{"formula": "m-HfO2(-111) chlorinated to 9.2 Cl per nm²", "case": "reaction Hf(PEt3)2* + 4 Cl* → Hf vacancy + HfCl4(PEt3)2(g) at a top Hf atom (originally bonded to 4 O and 3 Cl), A = 1.31 nm² per surface cell", "xc": "HSE06-D3(BJ)//r²SCAN+rVV10", "remark": "not checked against measurements; crowded by its periodic images; includes the strain of a crowded layer; may include a rearrangement of the surface", "desorption energy of the etch product [eV]": 2.58}